r2SCAN+rVV10 predicts that Pt6Ni5P (space group Immm) has a net spin moment of 0.46 μB/atom.

r²SCAN gives lanthanum replacing lutetium in LuPo (space group Fm-3m) (1 in 16) an a of 6.244 Å, an avg. dopant–NN distance (6 neighbors) of 3.242 Å and a relative change in volume per atom of 1.570 %.

LDA predicts that the (010) surface of In2B2PAs3 (space group Cm) (5.6 Å film) has a VBM depth below vacuum of 5.14 eV.

GGA-PBEsol gives the (110) surface of ZrNiCuAl (space group F-43m) (8.6 Å film) a work function of 3.99 eV.

HSEsol gives Ti3Ge (space group Pm-3n) a mean density of states in a window of roughly ±0.4 eV centred on EF of 1.046 states/eV per atom.

r2SCAN+SOC gives Ba2HfTaO6 (space group Fm-3m) (remark: doubtful) a mean density of states in a window of roughly ±0.4 eV centred on EF of 0.196 states/eV per atom.

r²SCAN gives a Ru2IrSi3(101) slab (space group P4/mmm) (11.2 Å film) a mean density of states in a window of roughly ±0.2 eV centred on EF of 0.256 states/eV per atom.

GGA-PBEsol gives Y3Co2Al9 (space group C2/m) (remark: doubtful: it relaxed to a cell whose proportions differ from the given one's by over 8%) a mean density of states in a window of roughly ±0.4 eV centred on EF of 0.426 states/eV per atom.

SevenNet-l3i5 (machine-learned potential) gives an AuCoS2(11-20) slab (space group P63/mmc) (6.6 Å film) a surface energy γ of 0.48 J m-2.

r²SCAN predicts that Si substituting for N in CaMg2N2 (space group P-3m1) (1 in 12) has an a of 3.589 Å, a lattice constant c of 6.251 Å, an avg. dopant–NN distance (4 neighbors) of 2.534 Å and a relative change in volume per atom of 6.621 %.

BEEF-vdW predicts that ordered InP0.75As0.25 (space group R3m) (remark: doubtful: it includes the strain energy of another functional's geometry) has an E_form of -0.20 eV/atom.

MVS predicts that CaHgO2 (space group R-3m) has a calculated energy gap of 2.92 eV.

HSE03 gives a neutral Zr-on-Hf antisite (site 1 of 3) in HfZrCN (space group P3m1) (36-atom cell) a mean density of states in a window of roughly ±0.4 eV centred on EF of 0.199 states/eV per atom.

MACE-MPA-0 (machine-learned potential) predicts that Sc4PS2 (space group Cmcm) has an E_form of -1.53 eV/atom.

r2SCAN+SOC gives the (11-20) surface of Ti4InC2P (space group P-6m2) (7.8 Å film) (remark: doubtful: it includes the strain energy of another functional's geometry) a surface energy γ of 2.27 J m-2.

r²SCAN predicts that the (010) surface plane of scotlandite (PbSO3) (8.0 Å film) has a CBM depth below vacuum of 3.30 eV.

r2SCAN+SOC predicts that a neutral gold-on-aluminum antisite defect in Pd4Au3Al (space group I4/mmm) (32-atom cell) has a mean density of states in a window of roughly ±0.4 eV centred on EF of 0.461 states/eV per atom.

GGA-PBEsol gives TlSe-type In0.5Ga0.5Te (space group I4/mcm) a volume per atom of 28.3 Å³/atom.

r2SCAN+D4 gives In3GaSe3S (space group Pm) a volume per atom of 27.8 Å³/atom.

LDA predicts that a Zr8Cu(001) slab (space group I4/mmm) (8.4 Å film) has a mean density of states in a window of roughly ±0.2 eV centred on EF of 1.199 states/eV per atom.

OFR2 predicts that a neutral missing molybdenum atom (next to 8 Mo) in TiNb2Mo3 (space group Cmm2) (24-atom cell, from the pure elements) (remark: doubtful: it includes the strain energy of another functional's geometry) has a formation enthalpy of 3.64 eV.

GGA-PBEsol gives hafnium replacing titanium in TiIr2In (space group I4/mmm) (20% Hf) a mean density of states in a window of roughly ±0.4 eV centred on EF of 0.306 states/eV per atom.

HSE06 gives a BaAgBiSe3(010) slab (space group P21/m) (6.4 Å film) a VBM depth below vacuum of 5.00 eV.

DD-RSH-CAM predicts that ordered In0.75Al0.25N (space group Pmm2) has a calculated largest energy gap near the Fermi level of 1.360 eV and a calculated occupied-unoccupied gap of 1.360 eV.